Q: What does r2SCAN+rVV10 give for the reaction TiCl4 → TiCl3* + Cl* (dissociative adsorption) on bare GaN(10-10) (0.99 nm² cell) (remark: other bonds change too; the saddle covers only a later part of the step)?
A: The TS bond length of the new Ti-N bond is 2.02 Å, the TS bond length of the new Cl-Ga bond is 2.19 Å and the saddle-point distance R(Ti···Cl) of the bond broken in the reaction is 3.07 Å.